Computed values

Q: What does DFT (r2SCAN) give for Mn replacing Si at the 90° Lomer dislocation in Si (elemental silicon) [#227] (Burgers vector 1/2⟨110⟩, line along ⟨110⟩, glide plane (001), core structure: 5/7 ring, one defect per 15.4 Å of line) (remark: the crystal between the cell's cores is strongly sheared)?
A: The shortest interatomic distance from Mn in the bulk crystal (charge state 0) is 2.41 Å, the Löwdin charge of Mn in the bulk, charge state 0 is 0.85 e, the Hirshfeld magnetic moment of Mn in the bulk in charge state 0 is 3.49 Bohr magnetons and the defect-induced volume change upon relaxation in the bulk, charge 0 is 2.8 Å3.